G₀W₀@r²SCAN predicts that LiB3O5 (P1) (start: r²SCAN) has a min. E_g^dir (G0W0, r2SCAN start) of 10.37 eV and a lowest direct bandgap relative to the fundamental bandgap (one-shot GW from r2SCAN) of 0.16 eV. As measured, LiB3O5 (Pna21) has a band gap of 7.75 eV (298 K, direct).
G₀W₀@r²SCAN predicts that LaLuS₃ (Cmcm) (start: r²SCAN) has a min. E_g^dir (G0W0, r2SCAN start) of 2.42 eV and a lowest direct bandgap relative to the fundamental bandgap (one-shot GW from r2SCAN) of 0.42 eV.